Calculated properties

Within r2SCAN ΔSCF on r2SCAN+rVV10 geometries, a surface Zn atom (bonded to 3 O, and to F of the adsorbate; 1.5 Å below the adsorbate-free surface's top heavy atom) beside intact adsorbed BF3 on hydroxylated w-ZnO(0001) with a bridging OH coverage of 5.6 nm⁻² (θ = 0.92 nm⁻²) (remark: its lab check passed, but had no case like this; the slab has an unscreened polarization field; the slab's own field lowers the top's lines by roughly 0.2 eV against the substrate's; its calibration, in a metal, may not carry over; a bond of the surface opens) is found to have a BE(Zn 2p3/2) relative to E_vac of the surface prior to adsorption (single-line experimental calibration) of 1024.45 eV.